IrRhAl (space group No. 156) by LAK -> density of electronic states g(E) within roughly 0.2 eV on either side of the Fermi level 0.752 states/eV per atom, Fermi velocity averaged over the Fermi surface 3.894 10⁵ m/s
NiAl2 (space group P21/m), +3.38% shear strain between [100] and [010] by DFT (PBEsol) -> density of electronic states g(E) within roughly 0.2 eV on either side of the Fermi level 0.432 states/eV per atom, E_strain 0.969 meV/atom, shear stress component 0.743 GPa
ErPt5 (space group No. 191) by DFT (PBEsol) -> density of electronic states g(E) within roughly 0.2 eV on either side of the Fermi level 1.413 states/eV per atom, spin polarisation of the electronic states near the Fermi level -53.07 %, largest local magnetic moment (spin contribution) 2.535 μB
LaTi3Si4 (space group No. 6), -3.6% biaxial strain in the (010) plane by revPBE -> density of electronic states g(E) within roughly 0.2 eV on either side of the Fermi level 0.602 states/eV per atom
CdSnSb2 (space group No. 160) by DFT (LDA) -> density of electronic states g(E) within roughly 0.2 eV on either side of the Fermi level 0.212 states/eV per atom, Fermi velocity averaged over the Fermi surface 4.812 10⁵ m/s
Ru5Cu3 (space group No. 229) by DFT (PBE) -> density of electronic states g(E) within roughly 0.2 eV on either side of the Fermi level 1.397 states/eV per atom, spin polarisation of the electronic states near the Fermi level 48.85 %, largest local magnetic moment (spin contribution) 1.158 μB
NiSbSe4 (space group No. 10) by DFT (PBEsol) -> density of electronic states g(E) within roughly 0.2 eV on either side of the Fermi level 0.479 states/eV per atom
tungsten diselenide (space group No. 136) by DFT (PBEsol) -> density of electronic states g(E) within roughly 0.2 eV on either side of the Fermi level 0.616 states/eV per atom
Pd4AuAgSn4 (space group Pm), +1.5% shear strain between [100] and [010] by optB88-vdW -> density of electronic states g(E) within roughly 0.2 eV on either side of the Fermi level 0.341 states/eV per atom
Cu3Sn (space group No. 194) by rSCAN (remark: doubtful) -> density of electronic states g(E) within roughly 0.2 eV on either side of the Fermi level 0.279 states/eV per atom
GdPt4In (space group No. 216), +1.5% biaxial strain in the (001) plane by WC -> density of electronic states g(E) within roughly 0.2 eV on either side of the Fermi level 0.568 states/eV per atom, spin polarisation of the electronic states near the Fermi level -1.65 %, largest local magnetic moment (spin contribution) 6.905 μB
CoNiTe2 (space group No. 164), at 5 GPa by DFT (LDA) -> density of electronic states g(E) within roughly 0.2 eV on either side of the Fermi level 0.747 states/eV per atom, Fermi velocity averaged over the Fermi surface 3.461 10⁵ m/s
Sc4Ru2InAl (space group No. 47) by PW91 -> density of electronic states g(E) within roughly 0.2 eV on either side of the Fermi level 0.371 states/eV per atom
Mg2GeZnS4 (space group No. 99), +4.5% shear strain between [100] and [001] by DFT (r2SCAN) (remark: doubtful: the cells may differ in a second way, such as a distortion that only some of them made, so their differences needn't come from the stated change) -> density of electronic states g(E) within roughly 0.2 eV on either side of the Fermi level 0.024 states/eV per atom, E_strain 3.265 meV/atom
Cr4MoCAs4 (space group No. 156), on the lattice of W4MoCAs4 by DFT (PBE) -> density of electronic states g(E) within roughly 0.2 eV on either side of the Fermi level 0.801 states/eV per atom, spin polarisation of the electronic states near the Fermi level 4.29 %, largest local magnetic moment (spin contribution) 2.923 μB
NiAg (space group No. 65) by revPBE (remark: doubtful) -> density of electronic states g(E) within roughly 0.2 eV on either side of the Fermi level 0.983 states/eV per atom, spin polarisation of the electronic states near the Fermi level -47.70 %